Formula; Symmetry; System; Functional; Remark; Result
clean monoclinic HfO₂(-111) slab; -; Si atom (bonded to 2 H and N, and to O of the surface) of intact adsorbed trisilylamine, areal coverage of 0.76 per square nanometer; r2SCAN on r2SCAN+rVV10 geometries; at best metastable, as a reacted form is lower; "ground-state Bader charge of Si 2.86 e; final-state Bader charge of Si, including the core-hole charge 2.27 e; core-hole-induced increase in the adsorbate's Bader electron count (overestimates CT) 0.56"
ScAl; Pm-3m; Si migration by the vacancy mechanism, on Al's site, paired with a vacancy of Al; r2SCAN; -; "Bader atomic charge of silicon in the transition-state configuration -2.02 e; Si magnetic moment at the saddle point 0 Bohr magnetons; relaxation volume ΔV_rel at the transition state 4.8 Å³; closest Si-Sc contact in the saddle-point configuration 2.83 angstrom; closest Si-Al contact in the saddle-point configuration 3.41 angstrom"
h-BN; No. 194; Si-Si pair (Si_{B}–Si_{B}), at the measured lattice, charge 0, atom: Si with 4 N at 1.64 to 1.95 Å, part of the defect; r2SCAN; -; ground-state Bader charge of Si 3.05 e
4H-SiC; P63mc; Mg on Si's site next to N on C's site, 4H polytype, charge -1, on the Si site with 4 C at 1.88 to 1.89 Å and the C site with 4 Si at 1.88 to 1.90 Å; r2SCAN; -; "Si Bader charge averaged over 3 atoms located 2.3 Å from the center of the defect 2.79 e; C Bader charge averaged over 3 atoms located 2.6 Å from the center of the defect -2.76 e; C Bader charge averaged over 2 atoms located 3.2 Å from the center of the defect -2.73 e; Si Bader charge averaged over 3 atoms located 3.3 Å from the center of the defect 2.74 e; C Bader charge averaged over 2 atoms located 3.6 Å from the center of the defect -2.74 e; C Bader charge averaged over 2 atoms located 3.8 Å from the center of the defect -2.74 e"
beta-Si₃N₄ (10-10) (clean surface); -; "Si atom (in C3H9Si; bonded to 3 C, and to N of the surface) of reacted SiMe3Cl (split into C3H9Si (on N) and Cl (on Si)), areal coverage of 0.76 per square nanometer"; r2SCAN on r2SCAN+rVV10 geometries; other products may be lower; "ground-state Bader charge of Si 2.84 e; final-state Bader charge of Si, including the core-hole charge 2.06 e; core-hole-induced increase in the adsorbate's Bader electron count (overestimates CT) 0.32"
GaP; -; Si-Te pair (Si_{Ga}–Te_{P}), charge 0, atom: Si with 3 P at 2.29 Å and 3 Ga at 2.91 to 2.92 Å, part of the defect; r2SCAN; -; ground-state Bader charge of Si 1.12 e
zircon-type ZrSiO₄; -; F-H pair (F_{O}–Hᵢ), charge state 0; r2SCAN; -; "atoms-in-molecules (AIM) charge of one silicon atom 1.5 Å from the defect's center 3.08 e; atoms-in-molecules (AIM) charge of one zirconium atom 2.3 Å from the defect's center 2.75 e; atoms-in-molecules (AIM) charge of one oxygen atom 2.3 Å from the defect's center -1.49 e; atoms-in-molecules (AIM) charge of one zirconium atom 2.5 Å from the defect's center 2.76 e; atoms-in-molecules (AIM) charge of one oxygen atom 2.6 Å from the defect's center -1.48 e; atoms-in-molecules (AIM) charge of one oxygen atom 2.7 Å from the defect's center -1.48 e"
Ru(0001) with 1 ML of H in fcc sites; -; "Si atom (in a molecule with no bond to the surface; bonded to N and 3 C) of intact adsorbed trimethyl(pyrrolidino)silane, areal coverage of 0.99 per square nanometer"; r2SCAN on r2SCAN+rVV10 geometries; the hole is probably overscreened in this small cell; "final-state Bader charge of Si, including the core-hole charge 2.17 e; core-hole-induced increase in the adsorbate's Bader electron count (overestimates CT) 0.23"